Computed values

CaCu2Zn in P63/mmc
functional: r2SCAN
daylight transmission at 10 nm thickness: 58 %
spectral extent of optical hyperbolicity: 0.00 eV
average interband dielectric loss factor ε″ over the 800–2500 nm band: 20

tetragonal LaCrFeC2 (lanthanum chromium iron carbide) in I-4m2
functional: r2SCAN
Bader partial charge averaged over La sites: 1.48 e
Bader partial charge averaged over Cr sites: 1.06 e
Bader partial charge averaged over Fe sites: 0.53 e
Bader partial charge averaged over C sites: -1.53 e

rhombohedral Tl3Pu3HfS8 (thallium plutonium hafnium sulfide) in R-3m
functional: r2SCAN+rVV10
cell volume per atom: 27.6 Å3/atom

orthorhombic BiLa4S2Te in Imma
functional: r2SCAN+rVV10
mean atoms-in-molecules (AIM) basin volume for La: 24.0 Å3
mean atoms-in-molecules (AIM) basin volume for Bi: 43.5 Å3
mean atoms-in-molecules (AIM) basin volume for Te: 41.4 Å3
mean atoms-in-molecules (AIM) basin volume for S: 29.2 Å3

tetragonal Sr2CuAu3Sb4 (strontium copper gold antimonide) in P-4m2
functional: r2SCAN+rVV10
cell volume per atom: 24.7 Å3/atom

orthorhombic Ca3Ag2Al9 intermetallic in Immm
functional: r2SCAN
principal EFG component V_zz at the Ag site: 2.53 ×10²¹ V/m²
asymmetry parameter η of the Ag EFG tensor: 1

SrLa2Pt in R-3m
functional: r2SCAN
ε_2^inter(0.5 eV): 59
ε_2^inter(0.75 eV): 48
ε_2^inter(1 eV): 38
ε_2^inter(1.25 eV): 26
ε_2^inter(1.5 eV): 16
ε_2^inter(2 eV): 9.6

tetragonal Hf2ZrMn intermetallic in P4/mmm
functional: r2SCAN
mean atoms-in-molecules (AIM) basin volume for Hf: 21.2 Å3
mean atoms-in-molecules (AIM) basin volume for Zr: 20.3 Å3
mean atoms-in-molecules (AIM) basin volume for Mn: 19.5 Å3

Rb2PbZn2Se4 in C2/m
functional: r2SCAN+rVV10 shifted to the HSE06 gap
n(589 nm) nearly ⊥ ab: 2.59
n_b(589 nm): 2.68
refractive index for 589 nm light polarised at an angle of 6° to the a-axis: 2.72

MgPd5 in Cmmm
functional: r2SCAN
cell volume per atom: 15.1 Å3/atom

cubic ZrNi4Sn intermetallic in F-43m
functional: r2SCAN
stiffness matrix element C11: 253 GPa
stiffness matrix element C12: 144 GPa
stiffness matrix element C44: 84.0 GPa

YNbRh2Bi2 in Pmn21
functional: r2SCAN
stiffness matrix element C11: 188 GPa
stiffness matrix element C12: 84.8 GPa
stiffness matrix element C13: 80.5 GPa
stiffness matrix element C22: 179 GPa
stiffness matrix element C23: 79.5 GPa
stiffness matrix element C33: 195 GPa